Calculated properties

When thortveitite-type lutetium pyrosilicate(110) (5.3 Å film) is calculated with PET-OMAD-S (machine-learned potential), the surface energy σ is 0.88 J m-2.

We ran DFT (PBEsol) on As1 Ga1 In1 Sb1(11-20) (R3m) (4.3 Å film) and found that its surface energy σ is 0.45 J m-2.